Calculated properties

Li2NiSn [F-43m] by r²SCAN => bulk modulus K 70 GPa
Th2Se3 [Pnma] by r²SCAN => bulk modulus K 80 GPa
GeRuSiO6 [P21] by r²SCAN => cell volume per atom 11.0 Å³/atom
Zr4Mo3Tc5 [P-6m2] by r²SCAN => cell volume per atom 17.5 Å³/atom
Fr2KSb [F-43m] by r2SCAN+rVV10 => ΔE_f -0.50 eV per atom
HfMo4C5 [R-3m] by GGA-PBEsol => cell volume per atom 10.4 Å³/atom
LaCu4O4 [P4/mmm], no spin by r2SCAN+rVV10 => ΔE_f -1.41 eV per atom
Ca3IrO5 [Pmma] by r²SCAN => decomposition energy (negative if stable) 36 meV atom⁻¹
Hf6CrMn3Ga2N2 [R-3m] by r²SCAN => magnetization M 0.00 Bohr magnetons per atom
PtTiO4 [Cmmm] by r2SCANh => calculated energy band gap 0.98 eV
AgGa2As [Pmm2] by r2SCAN+rVV10 => ΔE_f -0.09 eV per atom
Mg2P2O6·10H2O [Cm] by r2SCAN+rVV10 => calculated energy band gap 4.92 eV
Li2Hf4V3N9 [C2/m] by r²SCAN => calculated energy band gap 0.05 eV
K4FeTe3 [C2/c] by r²SCAN => ΔE_f -0.96 eV per atom
Fe2Ni [I4/mmm], (102) surface by r²SCAN => γ_surf 2.52 J m⁻²
LiGaAl2As2Se2 [P-4m2] by HSE => calculated energy band gap 2.38 eV
LaY4BiO10 [P-1], spin-unpolarized by r2SCAN+rVV10 => ΔE_f -3.26 eV per atom
KNiMoO4F [C2/c] by r²SCAN => cell volume per atom 14.4 Å³/atom
Ti4CrC5 [I4/m], double counting: fixed, bands: r2scan, kelvin: 600 by r2SCAN+DMFT at 600 K with a fixed double counting, paramagnetic => band gap of the paramagnetic state from DMFT 0.0 eV, largest long-lived local moment of the paramagnet along a single axis from dynamical mean-field theory 0.71 μ_B, largest DMFT instantaneous local moment m_inst along the spin quantisation axis 2.03 μ_B
HfO [P-62m], spin-unpolarized by r²SCAN => calculated energy band gap 0.00 eV
Hf5B2 [P-6m2] by r²SCAN => ΔE_f -0.41 eV per atom
Mg2Fe2Se5 [C2/m] by r2SCAN+rVV10 => density ρ 4.84 g/cm3, decomposition energy (negative if stable) 77 meV atom⁻¹, cohesive energy per atom 3.78 eV per atom, total DOS at the Fermi energy 0.06 per eV per atom
TiMo2Fe [F-43m] by r²SCAN => density ρ 8.44 g/cm3, decomposition energy (negative if stable) 155 meV atom⁻¹, cohesive energy per atom 5.16 eV per atom, total DOS at the Fermi energy 0.61 per eV per atom
SnS3 [P21/m] by HSE => calculated energy band gap 0.87 eV
Ag3CoF6 [R-3m] by r²SCAN => cell volume per atom 13.7 Å³/atom
Sc3TiN4 [Cmmm] by r²SCAN => bulk modulus K 234 GPa
BaCo2O3 [I41/amd] by HSE => mean AM spin splitting at the HSE06 level 0.045 eV
CdTh3Pa2Te4 [P4/mmm] by r2SCAN+rVV10 => magnetization M 0.00 Bohr magnetons per atom
Ba2La2NbAs5 [P21/m] by r²SCAN => ΔE_f -1.34 eV per atom
FeInTh2AsO5 [P21/m], double counting: following, bands: r2scan, kelvin: 600 by r2SCAN+DMFT at 600 K => magnetic-ion contribution to the states at the poorer edge of the DMFT gap (0 if there is no gap or a wide band sets it) 0.00 %
WMo6Re2C9 [P-6m2] by r²SCAN => bulk modulus K 385 GPa
CrPt [C2/m], (11-1) surface plane by r²SCAN => vacuum work function 4.74 eV